First-principles data

Calculations on the aqueous conversion of [Sr(C4H4O6)(H2O)6] (dodecahedral, singlet, ligand bound by 2 carboxyl O, protonated at alcohol O ×2) to [Sr(C4H4O6)(H2O)6] (square antiprismatic, singlet, ligand bound by 2 carboxyl O, protonated at alcohol O ×2) (ligand, in any protonation state: L-tartrate) with ωB97M-V/SMD//B3LYP-D4 with 12 explicit outer waters and a learned potential's vibrations (remark: not checked against measurements; unsure by about 10 kJ/mol) yield a Gibbs energy change under standard-state conditions at 25 °C of 2.0 kJ/mol. Calculations on Ni(CO)4* → Ni(CO)3* + CO* on Ni/Si-terminated NiSi(111) with 2.6 Si/nm² preadsorbed (supercell area of 1.16 nm²) with RPBE//rev-vdW-DF2 (remark: only an estimate, as no saddle converged; it binds differently on the clean surface; the clean surface's value is doubtful) yield a transition-state destabilisation relative to the clean surface, both energies referenced to the gas (positive = less stable) of 0.63 eV. With HSE06 hybrid DFT, we obtain for N incorporated on the O sublattice (N_{O}) in rutile GeO2 [#136] (q = -1) a nearest-neighbor N–Ge distance (3 Ge atoms) of 1.82 angstrom and a N–Ge bond-stretching stiffness for each of the 3 Ge atoms closest to N of 17.1 eV/Å². Calculations on the bond scission of adsorbed Al(CH3)F that gives Al(CH3)* and F* on molybdenum (111) with RPBE//rev-vdW-DF2 yield an activation barrier relative to the adsorbed reactant of 0.49 eV. Calculations on Ge incorporated on the N sublattice (Ge_{N}) in β-Si3N4 (N site surrounded by 3 Si atoms averaging 1.73 Å away, m_tot(q = +1) = 0 μB, m_tot(q = 0) = 1 μB) with r2SCAN meta-GGA (remark: one charge is never the lowest (negative U); this method missed its lab check) yield a charge-state transition level (+/0) referenced to the VBM of 2.75 eV and a charge-state transition level (+/0) under the CBM of 2.24 eV. Calculations on Th3P4-type La3Se4 (r2SCAN-relaxed structure) with r²SCAN with spin–orbit coupling + Boltzmann transport with a constant mean free path (remark: the same calculation in r2SCAN missed its lab check; without dispersion, so weakly bound layers or chains may lie too far apart) yield an ordinary R_H (295 K, B → 0) of -9.85 ×10⁻¹⁰ m³/C. With RPBE + a wind-force scattering model, we obtain for the exchange of a host Al atom with a neighboring Al vacancy in Al3Nb [#139] (Al(2b) → Al(4d) jump, d = 2.88 Å, fractional displacement (-0.5, 0, -0.25), D0_22 structure) (remark: the same calculation in r2SCAN missed its lab check; the scattering model may not suit this case; may be far off, as the crystal has few carriers; the calculated sign isn't robust; its sign is often wrong in transition metals) an electromigration wind-force coefficient K, Z*_wind × ρ, with j parallel to the jump vector (negative = force in the direction of electron flow) of -28 uOhm cm. Calculations on TaP [#109] with r²SCAN+rVV10//rev-vdW-DF2 (remark: not checked against measurements) yield a ΔE_f (from solid Ta and black phosphorus) of -1.05 eV per atom. Calculations on Ru [#194] (shear plane (0001), shear direction [1-100], remaining stresses zero) with r2SCAN meta-GGA yield a change in volume when sheared to 1.4% strain of 0.0 %, a change in volume when sheared to 3.5% strain of 0.1 %, a change in volume when sheared to 7% strain of 0.3 %, a change in volume when sheared to 10.5% strain of 0.6 %, a change in volume when sheared to 12.2% strain of 0.8 % and a change in volume when sheared to 14% strain of 1.0 %. With HSE06 on r²SCAN geometries, we obtain for an O atom (bonded to 2 In, 1 Ga and 1 Zn; 3.50 Å from the defect) at interstitial H (charge -1; as a hydroxyl; nearest metals Zn at 2.2 Å, Zn at 2.3 Å, In at 2.5 Å, In at 2.6 Å and In at 2.7 Å) in amorphous InGaZnO4 quenched at 270 K/ps (remark: such values missed their lab check; a learned potential made the glass; metals trap two of the electrons, and in HSE06 such forms are almost never as stable as charge +1; includes a lasting rearrangement of the glass) a C_Q(¹⁷O) of 3.81 MHz. Calculations on Zr5Pt3 [P63/mcm] (r2SCAN structure) with LAK + Boltzmann transport with a constant mean free path (remark: the same calculation in r2SCAN missed its lab check; may not be converged; so anisotropic that a polycrystal's value can lie far from the mean) yield a Hall carrier density at 295 K from the absolute value of the average Hall coefficient of 1.77 ×10²² cm⁻³ and a μ_H/λ at 295 K (mean free path λ in nm) of 1.70 cm2/V·s. Calculations on gaseous ZrMe (name: methylzirconium) with PBE0-D3(BJ)//ωB97X-D3(BJ) (remark: a ground state's spin is unsure) yield an electronic energy of the quartet relative to the doublet of -0.13 eV.